Q: What does r²SCAN give for an O atom (neighbours Ga at 1.79 Å (which has 3 O), Ga at 1.92 Å (5 O), Ga at 2.02 Å (5 O); 3.16 Å from the defect) at an O vacancy with one H 2.2 Å away (charge 0; as H on metal; the missing O was bonded to 2 Ga and 1 Zn; the metals nearest to the vacant site are Ga at 1.8 Å, Ga at 2.0 Å, Zn at 2.4 Å, Ga at 3.1 Å and Ga at 3.1 Å) in non-crystalline Ga-Zn oxide of metal composition Ga:Zn = 5:1 (remark: not checked against measurements; a learned potential made the glass; this form is never the stable one in HSE06)?
A: The ¹⁷O isotropic hyperfine coupling constant is -34.9 MHz, the principal value of A(¹⁷O) with the smallest magnitude is -17.5 MHz, the intermediate-magnitude principal component of the oxygen-17 hyperfine interaction is -18.1 MHz and the principal ¹⁷O HFCC (largest in magnitude) is -69.2 MHz.

Task: estimate the r²SCAN result for an O atom (neighbours Ga at 1.81 Å (which has 3 O), Zn at 1.92 Å (4 O), Zn at 1.95 Å (4 O); 2.14 Å from the defect) at an O vacancy (charge +1; the missing O was bonded to 2 Ga and 1 Zn; nearest metals Ga at 1.7 Å, Ga at 1.8 Å, Zn at 2.1 Å, Zn at 3.1 Å and Ga at 3.3 Å) in amorphous Ga-Zn oxide (Ga:Zn = 2:1) (remark: not checked against measurements; a learned potential made the glass; this form is never the stable one in HSE06).
Answer: ¹⁷O isotropic hyperfine coupling constant -65.6 MHz, principal value of A(¹⁷O) with the smallest magnitude -49.3 MHz, intermediate-magnitude principal component of the oxygen-17 hyperfine interaction -49.8 MHz and principal ¹⁷O HFCC (largest in magnitude) -97.8 MHz

Q: What does r²SCAN give for an O atom (neighbours In at 2.06 Å (which has 4 O), In at 2.09 Å (6 O), Zn at 2.14 Å (5 O); 3.47 Å from the defect) at an O vacancy with one H 3.0 Å away (charge 0; as H on metal; the missing O was bonded to 1 In, 1 Ga and 1 Zn; the metals nearest to the vacant site are Zn at 1.7 Å, In at 2.1 Å, Ga at 2.5 Å, Zn at 3.2 Å and Zn at 3.5 Å) in melt-quenched amorphous InGaZnO4 (quench rate 270 K/ps) (remark: not checked against measurements; a learned potential made the glass; this form is never the stable one in HSE06)?
A: The ¹⁷O isotropic hyperfine coupling constant is -64.0 MHz, the principal value of A(¹⁷O) with the smallest magnitude is -41.0 MHz, the intermediate-magnitude principal component of the oxygen-17 hyperfine interaction is -42.0 MHz and the principal ¹⁷O HFCC (largest in magnitude) is -108 MHz.

Task: estimate the LAK on r2SCAN geometries result for an O atom (neighbours Ga at 1.91 Å (which has 3 O), Zn at 1.93 Å (4 O), Zn at 2.00 Å (4 O), Zn at 2.00 Å (4 O); 3.81 Å from the defect) at an O vacancy holding one H (charge 0; as H on metal; the missing O was bonded to 1 In, 1 Ga and 1 Zn; nearest metals Ga at 2.1 Å, Zn at 2.2 Å, In at 2.2 Å, Zn at 3.3 Å and Zn at 3.5 Å) in amorphous mixed oxide of indium, gallium and zinc in the atomic proportions 1:3:6 (remark: not checked against measurements; a learned potential made the glass; it may ionize in a larger cell; this form is never the stable one in HSE06).
Answer: ¹⁷O isotropic hyperfine coupling constant -77.5 MHz, principal value of A(¹⁷O) with the smallest magnitude -68.4 MHz, intermediate-magnitude principal component of the oxygen-17 hyperfine interaction -68.5 MHz and principal ¹⁷O HFCC (largest in magnitude) -95.7 MHz